Computed values

| Compound | Symmetry | System | experimental value | Functional | Result |
|---|---|---|---|---|---|
| NaCuMnS2 | P3m1, No. 156 | - | - | DFT (PBE) | magnetic moment 0.0 μB/atom |
| ZrFeSb | Pnma, No. 62 | - | - | DFT (PBE) | formation energy -0.4 eV/atom |
| Li2Mn2(SO4)3 | I-4, No. 82 | - | - | r2SCAN+U | density 2.54 g/cm³; energy above competing phases 56 meV/atom |
| CrMoCl6 | R-3, No. 148 | - | - | DFT (PBE) | magnetic moment 0.8 μB/atom |
| alpha-NiMoO4 | C2/m, No. 12 | - | - | r2SCAN+U | density 4.92 g/cm³; energy above competing phases -61 meV/atom |
| MgReC2 | P63/mmc | - | - | r2SCAN meta-GGA | magnetic moment 0.0 μB/atom |
| YbAg | Cmcm, No. 63 | - | - | r2SCAN meta-GGA | formation energy -0.3 eV/atom |
| LiNiCr3S6 | R3, No. 146 | - | - | r2SCAN meta-GGA | volume 16 Å³/atom |
| Zr2TiO3 | P-62m, No. 189 | - | - | r2SCAN+U | density 6.32 g/cm³; energy above competing phases 100 meV/atom; states at Fermi level 0.04 per eV per atom |
| K2MnCl6 | Fm-3m | - | density 2.56 g/cm³ (K2PtCl6 type, powder, X-ray density) | r2SCAN meta-GGA | density 2.52 g/cm³; cohesive energy 3.13 eV/atom |
| Li7DyS5 | P2/m, No. 10 | - | - | r2SCAN meta-GGA | density 2.71 g/cm³; energy above competing phases 27 meV/atom |
| LuInSe2 | R-3m, No. 166 | - | - | r2SCAN+rVV10 | volume 27 Å³/atom |
| ThCr2Si2-type BaCo2As2 | I4/mmm, No. 139 | - | - | r2SCAN meta-GGA | largest atomic moment 1.12 μB; magnetisation 0.00 T; size of the spin polarisation at Fermi level 0.0 %; lead of parallel spins over the best other order -8 meV per magnetic atom |
| Cs2NaBi | P6_3/mmc, No. 194 | - | - | HSEsol | magnetic moment 0.0 μB/atom |
| LaMoO4Br | Pc, No. 7 | - | - | GW (G0W0@HSE06) | calculated band gap 4.6 eV |
| Ba2Zn15Al2 | R-3m, No. 166 | - | - | r2SCAN meta-GGA | formation energy -0.2 eV/atom |
| LaOSe | Cmce, No. 64 | - | - | HSE06+D3 | magnetic moment 0.0 μB/atom |
| KNaBe2F6 | P21 | - | - | r2SCAN meta-GGA | bulk modulus 30 GPa |
| TaOI2 | C2/m, No. 12 | - | - | DFT (PBE) | formation energy -1.3 eV/atom |
| RhVO4 | Cmm2 | species: H2 | - | r2SCAN meta-GGA | energy given off on taking up H2 2.06 eV per molecule; mass that the first step takes up as H2 0.42 % |
| MoReAl2 | P4mm, No. 99 | - | - | DFT (PBE) | magnetic moment 0.0 μB/atom |
| KMo4O12 | C2/m | no spin | - | r2SCAN+rVV10 | volume 14 Å³/atom |
| ScPtSi | P-62m, No. 189 | compare: structure | - | DFT-LDA | volume in LDA 15.55 Å³ per atom; formation energy in LDA -1.233 eV per atom |
| CoNiBe2 | P4/mmm | - | - | DFT (PBE) | formation energy -0.4 eV/atom |